Computed values

When Rb2O(110) covered by Ti5Si4(101), lattice match 2 is calculated with r²SCAN+rVV10 with HSE06 band edges (remark: this method failed a lab check: a barrier's change between two metals on one substrate), the n-SBH is 0.714 eV and the p-SBH is 2.03 eV.
We ran r²SCAN+rVV10 on F-43m ZnSe(111)A on P-3m1 AgScSe2(0001) and found that its ideal work of separation (W_sep) is 1.01 J m⁻², its minimum interfacial distance is 2.58 angstrom and its interface dipole potential step ΔV is 0.946 eV.
When Fm-3m HfO2(110) on P41212 SiO2(100) is calculated with r²SCAN+rVV10, the minimum interfacial distance is 1.62 angstrom.
When ThHf6ZrO16 in P-42m is calculated with DFT (r2SCAN), the misfit strain for the best symmetry-preserving match to Ge(001) is 0.7 %, the MCIA on the germanium (001) substrate for mismatch up to 2% is 32 Å², the misfit strain ε on Ge(001) (optimal simple match with symmetry preserved) is 0.7 % and the ε_misfit on Ge(001) (best simple lattice match) is 0.7 %.
We ran r²SCAN+rVV10 with HSE06 band edges on cubic C(111) covered by W5Si3(110), lattice match 3 (remark: this method failed a lab check: a barrier's change between two metals on one substrate) and found that its n-SBH is 4.32 eV and its p-SBH is 0.983 eV.
When a VH2(110)/Li3Sb(111) junction, lattice match 2 is calculated with r²SCAN+rVV10, the minimum interfacial distance is 1.69 angstrom and the interface dipole potential step ΔV is 1.19 eV.
We ran HSE06 with spin–orbit coupling on the InAs–Al0.6875Ga0.3125As0.125Sb0.875 heterointerface, pseudomorphic on InP(001) and found that its ΔEc (Al0.6875Ga0.3125As0.125Sb0.875 relative to InAs) is 1.11 eV, its ΔEv (InAs relative to Al0.6875Ga0.3125As0.125Sb0.875) is -0.360 eV, its calculated band gap Eg of InAs is 0.319 eV and its calculated band gap Eg of Al0.6875Ga0.3125As0.125Sb0.875 is 1.07 eV.
When a MgCl2(0001)/TiO2(101) (I4_1/amd) junction is calculated with r²SCAN+rVV10, the ideal work of separation (W_sep) is 0.211 J m⁻², the minimum interfacial distance is 2.89 angstrom and the interface dipole potential step ΔV is -0.0647 eV.
When a SrSnO3(010)/Li3TaO4(001) junction is calculated with r²SCAN+rVV10, the ideal work of separation (W_sep) is 2.51 J m⁻², the minimum interfacial distance is 2.02 angstrom and the interface dipole potential step ΔV is -0.131 eV.
We ran DFT (r2SCAN) on MnFe4CoRh2 in P4/nmm and found that its formation enthalpy is -0.22 eV per atom.
We ran r²SCAN+rVV10 on a Na2Se(111)/Ba3As2O8(0001) junction and found that its ideal work of separation (W_sep) is 0.604 J m⁻², its minimum interfacial distance is 2.27 angstrom and its interface dipole potential step ΔV is 1.91 eV.
When a KCl(100)/BaTe(100) junction is calculated with r²SCAN+rVV10, the ideal work of separation (W_sep) is 0.246 J m⁻², the minimum interfacial distance is 3.41 angstrom and the interface dipole potential step ΔV is -0.523 eV.